[rVV10] HfSn2Se4Te2 in No. 12 (remark: doubtful: the cell and its end members may not have kept one structure): mixing energy relative to Hf3Se4Te2 and Sn3Se4Te2 in the C2/m structure = -25.85 meV per atom